Calculated properties

When N_O in monoclinic hafnium dioxide (space group P2₁/c) (charge +2, spin 1/2, on the O site with 3 Hf at a mean 2.08 Å, about C1 symmetry, nucleus: Hf with 7 O at 2.05 to 2.27 Å, 3.1 Å from the atom with the most spin) is calculated with r²SCAN on HSE06 geometries (remark: the isotropic part lacks core polarization), the isotropic component of the ¹⁷⁷Hf hyperfine tensor is 18.1 MHz and the ¹⁷⁷Hf dipolar HFC A_dip (A∥ = A_iso + 2A_dip) is 1.51 MHz.

We ran r²SCAN on an O atom (bonded to 3 In at 2.04 to 2.10 Å) (the higher in coupling of 2 such) in a-In–Ga–Zn–O with cation ratio In:Ga:Zn = 10:1:1 (defect-free, melt-quenched sample 4) (remark: such values missed their lab check; a learned potential made the glass) and found that its ¹⁷O NMR quadrupolar coupling parameter C_Q is 6.56 MHz and its quadrupolar asymmetry parameter ηQ is 0.41.

We ran r²SCAN on the 11 O atoms (those within 4 Å of the defect) at interstitial H (charge -1; as H on metal; nearest metals Zn at 1.8 Å, In at 1.9 Å, Ga at 2.6 Å, Zn at 2.7 Å and Ga at 3.4 Å) in low-density amorphous InGaZnO₄ (5.53 g/cm³) (remark: not checked against measurements; a learned potential made the glass; usually not the lowest form at this charge; without the cell's charged background, about 0.2 eV higher per unit of positive charge) and found that its mean initial-state O 1s core-level shift (CLS) in binding energy vs. the same atoms without the defect is 0.02 eV.

When one Kr atom in SiN:H (amorphous, H content 20 at.%, model Si₄₄N₆₂H₂₆) (in a ring of 9 Si and 9 N atoms at the bottleneck of a single cell, with a closest contact of 2.30 Å (Kr–H), centered 1.71 Å from the nearest atom in the unperturbed amorphous structure) is calculated with rev-vdW-DF2 on r²SCAN+rVV10 geometries (remark: not checked against measurements; the glass is a bond-switching model), the gas permeation barrier, taken as the maximum insertion energy along the easiest path through the glass with respect to the free gas is 2.34 eV and the percolation barrier for diffusion through the glass, measured from the deepest site is 2.73 eV.

We ran DD-RSH-CAM on C_O in t-zirconium oxide and found that its max. stable charge state q is 6 e and its lower end of the stable charge-state range is -2 e.

When the band of the bend of SiH bonded to two Cl and Si (the higher in wavenumber of 2 such; one mode per cell) at the reacting site after the step SiH2Cl2(g) → SiHCl2* + H* (at the two atoms of one dimer (bare Si and bare Si)) on pristine Si(001)(2×1) (cell area 2.4 nm²) is calculated with rev-vdW-DF2 (remark: not checked against measurements; the product may have lower forms), the IIR per cell (E ⊥ surface) is 0.1 km/mol.

When the reaction RhF6* + Si* → RhF5* + SiF* on Si-terminated MnP-type RhSi(011) (axes b < a < c) is calculated with harmonic transition-state theory on rev-vdW-DF2 (remark: this method missed its lab check on barriers; the path may rise further; only an estimate, as no saddle converged), the log10 kb (s⁻¹ per site, unit coverages) at 300 °C is -8.4.

We ran DD-r²SCAN on Mo_Al in α-aluminium oxide (lowest-energy structure taken separately for each charge) (remark: the supercell may bias an open shell's anisotropy; not checked against measurements) and found that its slope of the defect formation energy versus biaxial strain in the (001) plane (tensile positive) for charge state 0 is -266 meV/% and its formation energy change per unit tensile strain under [100] uniaxial stress, defect charge 0 is -94 meV/%.

When a Ga atom (bonded to 5 O; 3.57 Å from the defect) at interstitial H (charge -1; as a hydroxyl; nearest metals Ga at 2.2 Å, Zn at 2.2 Å, Ga at 2.5 Å, Zn at 2.6 Å and In at 3.1 Å) in a-In–Ga–Zn–O with cation ratio In:Ga:Zn = 4:2:3 is calculated with r²SCAN (remark: not checked against measurements; a learned potential made the glass; metals trap two of the electrons, and in HSE06 such forms are almost never as stable as charge +1; includes a lasting rearrangement of the glass; without the cell's charged background, about 0.2 eV higher per unit of positive charge; with the core hole its sign may differ), the initial-state Ga 1s binding energy relative to the average for gallium in the defect-free film is 0.06 eV and the initial-state Ga 1s core-level binding energy shift relative to the same atom in the defect-free structure is -0.08 eV.

We ran transition-state theory on optB88-vdW//r²SCAN+rVV10 on the reaction O-H* + HfCl4 → O-HfCl3* + HCl at a full inhibitor layer of butanethiol (bound by BuSH + OH* → C4H9S* + H2O; 3.1 per nm²), less one molecule per cell, on OH-terminated amorphous Ta₂O₅ (4.7 OH nm⁻²) (1.27 nm² surface unit cell, gas-phase pressure of 10 Pa) (remark: not checked against measurements; one patch of a glass that a learned potential made; the separated products may be too high; the slab has a lower form; with estimated vibrations) and found that its Arrhenius activation energy for product desorption into the gas phase at 250 °C is 0.31 eV and its log10(k_des/s⁻¹) of the gaseous product at 250 °C is 12.5.

When a C atom (in C9H17HfN2O3; bonded to 3 H and N; one of 3 alike) of the adsorbed product of the step O-Hf(C5H5)(NMe2)2* + O3 → O-Hf(C5H5)(NMe2)(NMeCH2-OOOH)* (earlier: HfCp(NMe2)3 binds at O-H and loses NMe2 as HNMe2) on OH-terminated α-cristobalite SiO₂(101) bearing 4.9 single Si–OH groups per square nanometer (adsorption density 0.61 nm⁻²) is calculated with PBEsol ΔSCF on r²SCAN+rVV10 geometries (remark: not checked against measurements; the product may have lower forms), the C 1s binding energy shift vs. C bound to 3 H and N in HfCp(NMe2)3 vapor is 0.47 eV.

When S solute atom at an N lattice site near the I2 SF on (0001) of gallium(III) nitride (space group P6₃mc) (charge state +1) is calculated with r²SCAN, the sulfur Bader net charge at the nearest site to the fault plane is -1.05 e, the nearest-neighbor distance of S on the site nearest the fault plane is 2.249 Å, the Bader charge of S far from the fault is -1.06 e and the S nearest-neighbour distance far from the fault plane is 2.251 Å.

When the reaction Si2H6* → 2 SiH3* on Mo(110) precovered with 2.7 N(CH3)2 per nm² (1.12 nm² cell) is calculated with r²SCAN+rVV10//rev-vdW-DF2 (remark: the same calculation in rev-vdW-DF2 missed its lab check on clean surfaces' barriers; only an estimate, as no saddle converged; a reactant or product has no intact minimum), the activation barrier for the back reaction starting from separately adsorbed products is 4.86 eV and the apparent activation barrier, referenced to the gas-phase reactant is -0.25 eV.

When the Hᵢ–Si_N center in beta-silicon nitride (lowest-energy structure taken separately for each charge) is calculated with DD-r²SCAN (remark: the pair may not be bound; its two charges lie on unlike sites or axes; not checked against measurements), the (2+/0) level relative to the valence band maximum is 2.25 eV, the linear pressure coefficient of ε(+2/0) − E_VBM is -8 meV/GPa and the pressure coefficient of the depth of the (+2/0) charge transition level below the conduction band edge is 22 meV/GPa.

When the gas-phase dissociative ionization e⁻ + Hacnac → CH3NHC(CH3)CHCO + CH3⁺ + 2 e⁻ (parent molecule: 4-methylamino-3-penten-2-one) is calculated with PBE0-D3(BJ)//ωB97X-D3(BJ), the 0 K thermochemical limit for the reaction is 13.60 eV.

We ran a collision-limit estimate on CCSD(T)//PBE0-D3(BJ) on the gas-phase reaction TiCl4(NMe3) → TiCl4 + NMe3 (remark: not checked against measurements) and found that its log10(k∞,max/s⁻¹) at 200 °C is 10.2, its log10(k∞,max/s⁻¹) at 300 °C is 11.7 and its log10(k∞,max/s⁻¹) at 400 °C is 12.7.